triclinic Ag3Ga2AlSeS5 [P1]
functional: PBEsol
atomic volume: 21.4 Å3/atom

orthorhombic MnFe2 [Fmmm]
functional: MEAM (force field)
atomic volume: 11.9 Å3/atom

tetragonal NaHTe [P4/nmm]
functional: HSE06+D3
atomic volume: 26.6 Å3/atom

cubic CaGeTe2 [Fd-3m]
functional: PET-OMAD-S (machine-learned potential)
atomic volume: 28.9 Å3/atom